Calculated properties

- Nb6PtAg (Pm-3): r2SCAN average volume per atom 17.5 A^3/atom
- YCuTe2O8 (No. 2): r2SCAN (remark: doubtful: this method may have relaxed the cell to another structure than the given one; without LO-TO splitting) highest phonon wavenumber at q = 0 (without LO–TO splitting) 775 cm^-1
- rubidium hexafluorobromate (No. 166), +3% biaxial strain in (10-10), no Poisson relaxation: WC E_strain 2.881 meV per atom, mean in-plane stress (negative in compression) 0.841 GPa
- NiPtPd8Bi2 (No. 12): PBEsol (remark: without LO-TO splitting) highest phonon wavenumber at q = 0 (without LO–TO splitting) 203 cm^-1
- LaPdSi (P-6m2), +2.4% uniaxial strain along [1-100], other dimensions held: LDA (VWN) mean density of states in a window of roughly ±0.2 eV centred on EF 0.815 states/eV per atom, Fermi-surface average of vF 3.544 10⁵ m/s
- alpha-titanium, under uniaxial strain of -1% in the [11-20] direction: PBEsol lowest zone-centre optic mode frequency (negative when imaginary) 125.3 cm^-1
- Cs2Ba2AsSb (P4mm), at 1 GPa: LDA average volume per atom 42.0 A^3/atom
- Sr2ZrPdO6 (Fm-3m): LDA average volume per atom 12.5 A^3/atom